## monoclinic InCdMgKSe₂S₂ in C2
PBEsol results
formation energy: -0.86 eV per atom

## InAlBi2 in I-42d, on the lattice of InGaBi2
r2SCAN results
avg. NN distance rNN: 2.800 angstrom
mean distance d_avg of the 4 nearest atoms from the Al site: 2.760 angstrom

## SrCaS2 in R-3m
PBEsol results
theoretical minimum direct band gap: 2.850 eV

## ThCr2Si2-type Co₂LaP₂
MN15-L results
theoretical Eg: 0.00 eV
experimental value: band gap 0 eV (a metal, no gap)

## triclinic Hf₂SrBa₃Se₄S₄ in P1
TPSS results
remark: doubtful: it includes the strain energy of another functional's geometry
formation energy: -1.86 eV per atom

## Mg3NF3 in Pm-3m
HSE06 results
theoretical Eg: 5.30 eV

## rhombohedral Zn₇Se₅Te₂ in R3m
PBEsol results
remark: doubtful
c-axis component of the lattice thermal conductivity tensor at 300 K: 9.030 W/(m·K)

## tetragonal Y₂SiMoO₈ in I-4, +2.4% biaxial strain in the (001) plane
PBEsol results
remark: without LO-TO splitting
highest-frequency Γ mode without LO–TO splitting: 856 cm⁻¹